With r²SCAN+rVV10, we obtain for the etch step (*Si)(*SiH)2Si• + CHF3(g) → (*Si)(*SiH)2SiF + CHF2(g) (the dangling bond taking F from CHF3) on (110)-oriented silicon in which every top surface atom carries one H atom (1.25 nm² surface cell) (remark: this method missed its lab check on barriers; semilocal DFT tends to lower or remove radicals' barriers) a forward barrier from the adsorbed state of 1.15 eV, a ΔE_TS vs. isolated reactants of 0.97 eV, a transition-state energy relative to the adsorbed products of 1.48 eV and an overall activation barrier including desorption (largest uphill energy difference from any state to a later one) of 1.15 eV.
Calculations on the reaction CH3CH(CH3)OH* → CH3CH(CH2)OH* + H* on Mo(110) precovered with 1.1 PhMe per nm² (1.75 nm² cell) with optB88-vdW//rev-vdW-DF2 (remark: the same calculation in rev-vdW-DF2 missed its lab check on clean surfaces' barriers) yield a reaction barrier measured from the adsorbed reactant of 0.83 eV.
Calculations on diffusion of the Pt_Ti-V_Ti complex in α-titanium in P63/mmc (path: the lowest for long-range travel within one plane) with RPBE (remark: a rival form or path lies close; the same calculation in PBEsol missed its lab check) yield a lowest eigenvalue of the saddle-point elastic dipole tensor relative to the orientation-averaged ground state (positive for lattice expansion) of -2.0 eV, a middle principal value of the elastic dipole difference between the transition state and the orientational average of the ground state, positive for expansion of 0.6 eV and a max. principal value of the migration dipole tensor, transition state minus orientational average of the ground state (> 0 for expansion) of 5.3 eV.
With r²SCAN ΔSCF on r²SCAN+rVV10 geometries, we obtain for an N atom (in C6H18N3Sn; bonded to 2 C and Sn; one of 3 alike) of the adsorbed product of the step N-H* + Sn(NMe2)4 → N-Sn(NMe2)3* + HNMe2 on NH2-terminated α-cristobalite SiO2(101) (4.9 NH2/nm²) (surface coverage 0.61 nm⁻²) (remark: not checked against measurements; one of several forms of this termination; the surface is metastable, as it has a lower form; the product may have lower forms) a XPS chemical shift of N 1s relative to nitrogen bonded to 2 C and Sn in gaseous tetrakis(dimethylamino)tin of -0.87 eV, an initial-state shift ΔE_init(N 1s) relative to N bonded to 2 C and Sn in a free Sn(NMe2)4 molecule of -0.29 eV and a screening contribution to the N 1s binding-energy shift relative to N bonded to 2 C and Sn in tetrakis(dimethylamido)tin vapour of -0.58 eV.
With r²SCAN+rVV10, we obtain for the reaction C2H5* → H* + C2H4(g) (β-hydride elimination; the group's β H atom goes to the As atom that bore the alkyl) at the two atoms of one dimer (As-C2H5 and bare As) on otherwise clean AlAs(001)-c(4×4)β (middle dimer in its block, cell area 1.28 nm²) (remark: not checked against measurements; other bonds change too; the surface rearranged as it relaxed) a reaction energy including product desorption of 1.43 eV, a reaction energy ΔE before by-product desorption, products adsorbed of 1.19 eV and a desorption energy of the gaseous product of 0.24 eV.
Calculations on an O atom (neighbours Ga at 2.04 Å (which has 5 O), In at 2.14 Å (5 O), In at 2.26 Å (6 O), In at 2.26 Å (5 O); 2.24 Å from the defect) at an O vacancy (charge +2; the missing O was bonded to 3 In and 1 Ga; nearest metals In at 2.3 Å, In at 2.3 Å, Ga at 2.5 Å, In at 2.9 Å and Ga at 3.6 Å) in amorphous In-Ga oxide (In:Ga = 1:2) with LAK ΔSCF on r²SCAN geometries (remark: not checked against measurements; a learned potential made the glass; includes a lasting rearrangement of the glass; without the cell's charged background, about 0.2 eV higher per unit of positive charge) yield a ΔBE(O 1s) relative to the O mean in the defect-free film of 0.58 eV.
Calculations on an O atom (bonded to 4 Ga; 3.42 Å from the defect) at an O vacancy holding two H (charge +2; as one H on metal and a hydroxyl; the missing O was bonded to 3 Ga; nearest metals Ga at 1.9 Å, Ga at 2.3 Å, Ga at 2.5 Å, Ga at 2.7 Å and Ga at 2.9 Å) in Ga2O3 in the amorphous phase with HSE06 on r²SCAN geometries (remark: such values missed their lab check; a learned potential made the glass) yield a ¹⁷O C_Q of 2.53 MHz.
Calculations on Sb migration by the vacancy mechanism in Mo2C in Pbcn (on Mo's site, paired with a vacancy of Mo, axes a < c < b, rich limits set by the pure elements or spontaneous vacancies, ignoring other compounds) with optB86b-vdW on r²SCAN geometries (remark: the same calculation in r2SCAN missed its lab check; diffusion in real samples may be far faster) yield an E_a for diffusion, equilibrium c_v, Mo-rich of 4.81 eV and an E_a for diffusion, equilibrium c_v, C-rich of 4.53 eV.
Calculations on a Cl atom (bonded to Si, and to Zr of the surface) of intact adsorbed SiH2Cl2 on bare, unpassivated (-111) surface of the monoclinic polymorph of ZrO2 (surface coverage 0.75 nm⁻²) with PBEsol ΔSCF on r²SCAN+rVV10 geometries (remark: not checked against measurements; at best metastable, as a reacted form is lower) yield a ΔBE(Cl 2p3/2) vs. Cl bonded to Si in SiH2Cl2(g) of -2.03 eV.
With HSE06 on r²SCAN geometries, we obtain for Cu_Ga at the Ga core of the 30° Shockley partial dislocation in gallium antimonide in F-43m (Burgers vector 1/6⟨112⟩, line along ⟨110⟩, glide plane (111), core structure: glide set, with its core atoms paired along the line, one defect per 17.3 Å of line) (remark: the same calculation in r2SCAN missed its lab check in Si; an electronic state is unsure) a binding energy to the dislocation (positive = attractive) at a Fermi level 0.1 eV above the VBM of 0.75 eV and a binding energy to the dislocation (positive = attractive) at a Fermi level 0.69 eV above the VBM of -0.03 eV.
With RPBE//rev-vdW-DF2, we obtain for the reaction Co(CO)4* → Co(CO)3* + CO* on Co/Si-terminated CoSi(100) precovered with 3.4 CO per nm² (1.17 nm² cell) (remark: it may split as it lands; only an estimate, as no saddle converged; the top lies below the separated reactants or products) a reaction barrier measured from the adsorbed reactant of -0.10 eV.
With rev-vdW-DF2//r²SCAN+rVV10, we obtain for the reaction 1/2 F2(g) → F(surface) on rearranged form of bare C54-TiSi2(001), after adsorbing 11.5 F per nm² (1.57 nm² surface cell) (remark: not checked against measurements; a rebuilt layer, which a real surface needn't reach) a mean reaction energy between zero coverage and this coverage of -4.16 eV and an average ΔE of reaction over the coverage range from 7.7 per nm² to the present coverage of -4.05 eV.
With r²SCAN, we obtain for an O atom (bonded to 3 In and 1 Ga at 1.94 to 2.22 Å) in amorphous In-Ga-O with In:Ga = 3:1 (quenched, defect-free, sample ID 5) (remark: such values missed their lab check; a learned potential made the glass) a ¹⁷O C_Q of -1.52 MHz and a η_Q of 0.15.
Calculations on a 5-atom In cluster on Ir(111) (unreacted with the surface) with PBEsol (remark: the same calculation in r2SCAN+rVV10 missed its lab check) yield an energy difference between heaped or upright and flat-lying structures (former minus latter) of 0.93 eV.
Calculations on vanadium (V, which isn't a vacancy) on Sc's site in cubic Sc2O3 in Ia-3 (on the 24d site with 6 O neighbours at a mean 2.12 Å) with r²SCAN yield a net atomic charge of V from Bader analysis, defect charge state +2 of 2.37 e, a net atomic charge of V from Bader analysis, defect charge state +1 of 2.19 e, a net atomic charge of V from Bader analysis, defect charge state 0 of 1.93 e and a net atomic charge of V from Bader analysis, defect charge state -1 of 1.56 e.
Calculations on interstitial fluorine diffusion in quartz-type germanium dioxide (path: the lowest for long-range travel along one line, charge +1) with r²SCAN (remark: a rival form or path lies close; not checked against measurements) yield a volume of migration, defined as +∂E_m/∂p of 3.5 Å3, a strain derivative of the migration barrier for biaxial strain in the (001) plane (tensile positive) of 3 meV/%, a smallest signed change in migration barrier per unit tensile strain over all orientations, uniaxial stress along [100] of -13 meV/% and an upper limit over orientations of the slope of hopping barrier versus tensile strain, uniaxial loading along [100] of 28 meV/%.
With HSE06-D3(BJ)//r²SCAN+rVV10, we obtain for the reaction Sr* + TMEDA(g) → Sr(TMEDA)* (TMEDA = tetramethylethylenediamine) at a top Sr atom (originally bonded to 7 F) on SrF2(111) (1.29 nm² surface cell) (remark: not checked against measurements) a reaction energy ΔE for taking up the ligand of -1.10 eV.
With ωB97X-D3(BJ), we obtain for the gas-phase protolysis Ti(OH)3F + H2O → Ti(OH)4 + HF a new Ti–O bond length in the first product of 1.80 Å, a BO_Mayer(Ti–O) of the new bond in product 1 of 1.05, a Hirshfeld partial charge on the Ti atom of the first product of 0.70 e, an interatomic distance R(H-F) of the newly created bond in the second product of 0.93 Å and a Mayer bond order (MBO) of the newly formed H–F bond in the second product of 0.97.
Calculations on the band of the wag of SiH2 bonded to two O (one mode per cell) at the reacting site after the step O-SiH2(NHtBu)* + H2O → O-SiH2(OH)* + tBuNH2 (earlier: SiH2(NHtBu)2 binds at O-H and loses NHtBu as tBuNH2) on amorphous InGaZnO4 with a surface OH density of 6.9 nm⁻² (cell area 1.2 nm²) with rev-vdW-DF2 (remark: not checked against measurements; one small patch, and a learned potential made the glass; the product may have lower forms) yield an I_IR per cell (E ⊥ surface) of 13 km/mol.
With optB86b-vdW on r²SCAN geometries, we obtain for chromium incorporated on the titanium sublattice in titanium trialuminide in I4/mmm (remark: not checked against measurements) a solution energy of Cr relative to bulk Cr and bulk Ti of 1.19 eV.
Calculations on calcium at the coincidence-lattice interface between the (001) faces of Mo and TiN (0.79 nm² of interface per solute atom, surface cell ratio 8:9, relative rotation 45°, residual TiN strain -0.7% / -0.7%) with r²SCAN (remark: this method missed its lab check; an idealized interface, with no sites tried inside the TiN) yield a solute-induced change in the work of separation per solute atom in the Rice-Wang model, solute on the Mo side after fracture (negative = embrittling) of -2.15 eV and a change in ideal work of separation per area, solute remaining on the Mo surface of -0.43 J/m².
With harmonic transition-state theory on rev-vdW-DF2, we obtain for the reaction Ru(acac)2(CO)2* → Ru(acac)2(CO)* + CO* on Ru(0001) precovered with 5.0 O per nm² (1.59 nm² cell, acac: acetylacetonate) (remark: this method missed its lab check on clean surfaces' barriers; any barrier to entering the layer is left out; may be too fast, as any rise to the separated fragments isn't counted) a log10 of the reactive sticking probability at 300 °C, assuming no blocking by the layer of 0.0.
Calculations on bulk AlN (P63mc) in which germanium occupies 2.78% of the aluminum positions (impurity density 1.3×10²¹ cm⁻³) (periodically repeated neutral dopants, lattice constants fixed at the undoped r2SCAN values, no SOC) with r²SCAN (remark: not checked against measurements) yield a calculated mean energy of the minority-spin Ge s level in the gap (above the valence band edge) of 4.68 eV, a calculated bottom of the minority-spin Ge s level in the gap (above the valence band edge) of 4.36 eV, a calculated top of the minority-spin Ge s level in the gap (above the valence band edge) of 4.81 eV, a filling of the minority-spin Ge s level in the gap of 0.0 % and a share on Ge of the minority-spin Ge s level in the gap of 33 %.
Calculations on a free-standing 0.59 nm diameter [100] nanowire of ZrSi2 in Cmcm (6 atoms per repeat, as Zr2Si4, 300 K, current along the wire) with PBEsol on rescaled r²SCAN geometries (remark: not checked against measurements) yield a ballistic conductance of 3.28 G₀, a conductance per unit cross-section in the ballistic limit of 0.948 ×10¹⁵ S/m², a ballistic conductance per unit area normalised by its bulk value of 2.79, an electrical conductivity normalized to the bulk value for the same constant relaxation time of 1.63 and a percentage of ballistic conductance carried by majority-spin electrons of 43 %.
Calculations on the gas-phase dissociative ionization e⁻ + Hf(SiH3)(NMe2)3 → Hf(NMe2)3⁺ + SiH3 + 2 e⁻ with ωB97M-V//ωB97X-D3(BJ) (remark: not checked against measurements) yield a 0 K thermochemical limit for the reaction of 8.43 eV.
With HSE06 ΔSCF on r²SCAN geometries, we obtain for calcium incorporated on the gallium sublattice paired with an interstitial hydrogen atom in wurtzite gallium nitride (charge 0, atom: N with 3 Ga at 1.89 to 1.90 Å and 1 Ca at 2.22 Å, 2.2 Å from the defect) (remark: such values missed their lab check) an E_B(N 1s) − E_B(N 1s, perfect crystal) of -0.90 eV.
With HSE06 on r²SCAN geometries, we obtain for an O atom (bonded to 2 In and 1 Zn; 3.85 Å from the defect) at an O vacancy holding one H (charge -1; as H on metal; the missing O was bonded to 3 In and 1 Zn; nearest metals Zn at 1.7 Å, In at 1.9 Å, In at 2.7 Å, Zn at 3.1 Å and In at 3.2 Å) in non-crystalline In–Ga–Zn oxide with [In]:[Ga]:[Zn] = 5:1:6 (remark: such values missed their lab check; a learned potential made the glass; metals trap two of the electrons, and in HSE06 such forms are almost never as stable as charge +1) a ¹⁷O C_Q of 4.73 MHz.
Calculations on Sc on Ta's site at the 1/2⟨111⟩ 71° mixed dislocation in Ta in Im-3m (Burgers vector 1/2⟨111⟩, line along ⟨111⟩, glide plane (110), one defect per 8.5 Å of line) with PBEsol yield a distance between Sc and its closest neighboring atom at the core of 2.88 Å, a Löwdin charge on Sc at the dislocation core of 0.35 e, a separation between the most favourable binding site and the centre of the dislocation core of 2.3 Å and an excess Voronoi volume of the lowest-energy site, evaluated in the undecorated dislocation core of 9.8 %.
Calculations on an In atom (bonded to 6 O; to 5 O without the defect; 3.75 Å from the defect) at an O vacancy (charge 0; the missing O was bonded to 4 In; nearest metals In at 2.0 Å, In at 2.1 Å, In at 2.2 Å, In at 2.6 Å and Ga at 3.5 Å) in amorphous In-Ga-Zn oxide (In:Ga:Zn = 3:1:2) with HSE06 on r²SCAN geometries (remark: such values missed their lab check, which had only other elements; a learned potential made the glass; includes a lasting rearrangement of the glass) yield a ¹¹⁵In C_Q of -213 MHz.
With PBEsol ΔSCF on r²SCAN+rVV10 geometries, we obtain for a C atom (in C4F5; bonded to 2 F and C) of reacted hexafluorobutadiene (split into C4F5 (on Mg and O) and F (on Mg)) on clean MgO(100) (surface coverage 0.71 nm⁻²) (remark: its lab check passed, but had no case like this; other products may be lower; less sure, as electrons probably drifted into a level that the hole pulls down) a C 1s BE (vs. E_vac of the adsorbate-free surface, one-point calibration to experiment) of 294.25 eV.
With DD-PBE0 on HSE06 geometries, we obtain for aluminum incorporated on the hafnium sublattice paired with an interstitial copper atom in monoclinic hafnium oxide in P21/c (charge +3, spin 1/2, about C1 symmetry, nucleus: O with 1 Al at 2.03 Å, 3 Hf at 2.22 to 2.70 Å and 1 Cu at 2.36 Å, 2.47 Å from the atom with the most spin) an a_iso(¹⁷O) of -18.0 MHz, a ¹⁷O anisotropic hfi parameter (A∥ − a)/2 of -17.4 MHz, a ¹⁷O quadrupole coupling constant of -1.80 MHz and a Voronoi spin population of the atom of 0.102 electrons.
With HSE06, we obtain for an O atom (bonded to 1 N at 1.22 Å and 1 In at 2.39 Å with an angle of 114°; bonded to the added N; 1.6 Å into the amorphous In2O3 from the interface) at an O vacancy with 2 N in place of 2 O beside it (charge +6; 0.7 Å into the amorphous In2O3 from the interface) in a stack of non-crystalline HfO2 layer over a non-crystalline In2O3 underlayer (remark: one small model of the interface; includes a wider rearrangement of the stack; an unsure alignment; atoms move off their sites; the defect has rebonded away from its first site) a ground-state IAO charge of O of -0.31 e.